Q: What does B2GP-PLYP-D3(BJ)//ωB97X-D3(BJ) give for the gas-phase dissociative ionization e⁻ + MoCp(allyl)(CO)2 → MoCp(allyl)(CO)⁺ + CO + 2 e⁻ (remark: not checked against measurements)?
A: The thermochemical threshold energy at 0 K is 8.64 eV.

Q: What does r2SCAN-D4//ωB97X-D3(BJ) give for ion-pair production in the gas phase (e + GeClBr3 → GeBr3⁺ + Cl⁻ + e) (remark: not checked against measurements)?
A: The thermochemical threshold energy at 0 K is 8.17 eV.

Task: estimate the r2SCAN-D4//ωB97X-D3(BJ) result for the gas-phase dissociative ionization e⁻ + CH2FO → CH2F⁺ + O + 2 e⁻ (parent molecule: fluoromethoxy radical) (remark: not checked against measurements).
Answer: thermochemical threshold energy at 0 K 13.72 eV

Task: estimate the CCSD(T)//ωB97X-D3(BJ) result for the gas-phase dissociative electron attachment e⁻ + GaH(NMe2) → GaH⁻ + NMe2 (remark: not checked against measurements).
Answer: thermochemical threshold energy at 0 K 1.58 eV

Task: estimate the r2SCAN-D4//ωB97X-D3(BJ) result for the electron-attachment-induced fragmentation of vapor-phase InF2Cl into InF2⁻ and neutral Cl (remark: not checked against measurements).
Answer: thermochemical threshold energy at 0 K 0.50 eV

Q: What does CCSD(T)//ωB97X-D3(BJ) give for the gas-phase dissociative electron attachment e⁻ + Hf(OH)2 → Hf(OH)⁻ + OH (remark: not checked against measurements)?
A: The thermochemical threshold energy at 0 K is 5.72 eV.

Q: What does B2GP-PLYP-D3(BJ)//ωB97X-D3(BJ) give for dissociative electron attachment to gas-phase Ag(CO) giving Ag⁻ + CO (remark: not checked against measurements)?
A: The thermochemical threshold energy at 0 K is -1.09 eV.

Q: What does CCSD(T)//ωB97X-D3(BJ) give for the polar dissociation of an isolated WH6 molecule by electron impact to isomerized WH5⁺ and H⁻ (remark: not checked against measurements)?
A: The thermochemical threshold energy at 0 K is 10.58 eV.

Task: estimate the ωB97M-V//ωB97X-D3(BJ) result for the fragmentation of gaseous Ni(CO)2(PF3) into Ni(CO)2 and PF3⁻ upon electron capture (remark: not checked against measurements).
Answer: thermochemical threshold energy at 0 K 1.60 eV

Q: What does B2GP-PLYP-D3(BJ)//ωB97X-D3(BJ) give for the gas-phase dissociative ionization e⁻ + Al(vinyl)Cl → AlCl⁺ + C2H3 + 2 e⁻ (remark: not checked against measurements)?
A: The thermochemical threshold energy at 0 K is 10.97 eV.

Task: estimate the PBE0-D3(BJ)//ωB97X-D3(BJ) result for the electron-attachment-induced fragmentation of vapor-phase Si(GeH3)Cl3 into Si(GeH3)Cl2⁻ and neutral Cl (remark: not checked against measurements).
Answer: thermochemical threshold energy at 0 K 2.06 eV

Q: What does ωB97M-V//ωB97X-D3(BJ) give for the gas-phase electron-impact dissociative ionization e + Se(CF3)Cl → SeCl⁺ + CF3 + 2e (remark: not checked against measurements)?
A: The thermochemical threshold energy at 0 K is 11.87 eV.

Task: estimate the PBE0-D3(BJ)//ωB97X-D3(BJ) result for the gas-phase dissociative electron attachment e⁻ + GaH → Ga⁻ + H (remark: not checked against measurements; an atom's spin-orbit lowering may be too small).
Answer: thermochemical threshold energy at 0 K 2.35 eV

Task: estimate the CCSD(T)//ωB97X-D3(BJ) result for the ionizing electron–HfF2(NH3) collision producing HfF2 + NH3⁺ + 2e in the gas phase (remark: not checked against measurements; the spin-orbit correction may lower a closed shell slightly too much).
Answer: thermochemical threshold energy at 0 K 10.99 eV

Task: estimate the ωB97M-V//ωB97X-D3(BJ) result for the gas-phase ion-pair formation e⁻ + SnF3(OH) → SnF2(OH)⁺ + F⁻ + e⁻ (remark: not checked against measurements).
Answer: thermochemical threshold energy at 0 K 10.66 eV

Task: estimate the r2SCAN-D4//ωB97X-D3(BJ) result for the appearance of F⁺ from gaseous SnF(NH2)3 under electron impact (co-products: Sn(NH2)3 + 2 e⁻) (remark: not checked against measurements).
Answer: thermochemical threshold energy at 0 K 22.38 eV

Task: estimate the CCSD(T)//ωB97X-D3(BJ) result for the electron-attachment-induced cleavage of vapor-phase SnCl3(OH) into neutral SnCl2(OH) and the atomic chlorine anion (remark: not checked against measurements).
Answer: thermochemical threshold energy at 0 K 0.12 eV

Q: What does PBE0-D3(BJ)//ωB97X-D3(BJ) give for the electron-attachment-induced cleavage of vapor-phase AlHI2 into neutral AlI2 and the atomic hydrogen anion (remark: not checked against measurements)?
A: The thermochemical threshold energy at 0 K is 2.59 eV.

Task: estimate the B2GP-PLYP-D3(BJ)//ωB97X-D3(BJ) result for S-atom loss on electron ionization of gaseous MoSF3 (products: MoF3⁺ + S + 2 e⁻) (remark: not checked against measurements).
Answer: thermochemical threshold energy at 0 K 13.52 eV

Q: What does CCSD(T)//ωB97X-D3(BJ) give for the gas-phase dissociative ionization e⁻ + IrOBr → IrO + Br⁺ + 2 e⁻ (remark: not checked against measurements; some of this molecule's thresholds have a large triples correction; spin-contaminated; a ground state's spin is unsure)?
A: The thermochemical threshold energy at 0 K is 15.38 eV.

Q: What does r2SCAN-D4//ωB97X-D3(BJ) give for the gas-phase electron-impact dissociative ionization e + ZrO(OH)2 → ZrO(OH)⁺ + OH + 2e (remark: not checked against measurements)?
A: The thermochemical threshold energy at 0 K is 11.79 eV.

Task: estimate the CCSD(T)//ωB97X-D3(BJ) result for the gas-phase dissociative electron attachment e⁻ + MoBr3 → MoBr2 + Br⁻ (remark: not checked against measurements).
Answer: thermochemical threshold energy at 0 K 0.02 eV

Task: estimate the r2SCAN-D4//ωB97X-D3(BJ) result for the gas-phase dissociative electron attachment e⁻ + GaMe2(OAc) → GaMe(OAc)⁻ + CH3 (remark: not checked against measurements).
Answer: thermochemical threshold energy at 0 K 1.71 eV

Task: estimate the r2SCAN-D4//ωB97X-D3(BJ) result for the gas-phase dissociative ionization e⁻ + ZnMePh → ZnPh⁺ + CH3 + 2 e⁻ (remark: not checked against measurements).
Answer: thermochemical threshold energy at 0 K 10.11 eV

Q: What does B2GP-PLYP-D3(BJ)//ωB97X-D3(BJ) give for the gas-phase dissociative ionization e⁻ + ZrCpCl3 → ZrCpCl2⁺ + Cl + 2 e⁻ (remark: not checked against measurements)?
A: The thermochemical threshold energy at 0 K is 11.65 eV.

Task: estimate the B2GP-PLYP-D3(BJ)//ωB97X-D3(BJ) result for the gas-phase dissociative ionization e⁻ + Al(OMe)3 → Al(OMe)2 + OCH3⁺ (rearranged) + 2 e⁻ (remark: not checked against measurements).
Answer: thermochemical threshold energy at 0 K 12.07 eV

Q: What does r2SCAN-D4//ωB97X-D3(BJ) give for the gas-phase dissociative electron attachment e⁻ + Se(OH)(OiPr) → Se(OiPr) + OH⁻ (remark: not checked against measurements)?
A: The thermochemical threshold energy at 0 K is 1.15 eV.

Q: What does CCSD(T)//ωB97X-D3(BJ) give for the gas-phase ion-pair formation e⁻ + AsCl2(NHMe) → AsCl2⁻ + NHMe⁺ (rearranged) + e⁻ (remark: not checked against measurements; a ground state's spin is unsure)?
A: The thermochemical threshold energy at 0 K is 7.00 eV.

Task: estimate the B2GP-PLYP-D3(BJ)//ωB97X-D3(BJ) result for the fragmentation of gaseous CF3CH2CH3 into CF3 and C2H5⁻ upon electron capture (parent molecule: 1,1,1-trifluoropropane) (remark: not checked against measurements).
Answer: thermochemical threshold energy at 0 K 4.55 eV

Task: estimate the CCSD(T)//ωB97X-D3(BJ) result for the ionizing electron collision that splits a free LaBr molecule to give Br + La⁺ + 2e (remark: not checked against measurements; includes a large, rough spin-orbit shift; a ground state's spin is unsure; an atom's spin-orbit lowering may be too small).
Answer: thermochemical threshold energy at 0 K 10.01 eV

Task: estimate the r2SCAN-D4//ωB97X-D3(BJ) result for the ionizing electron–Co(SiCl3)(CO)2 collision producing Co(CO)2 + SiCl3⁺ + 2e in the gas phase (remark: not checked against measurements; the double hybrid and the other functionals disagree; a ground state's spin is unsure).
Answer: thermochemical threshold energy at 0 K 10.04 eV

Task: estimate the PBE0-D3(BJ)//ωB97X-D3(BJ) result for the gas-phase dissociative ionization e⁻ + Ta(O)Me3 → TaMe3 + O⁺ + 2 e⁻ (remark: not checked against measurements; a ground state's spin is unsure).
Answer: thermochemical threshold energy at 0 K 22.35 eV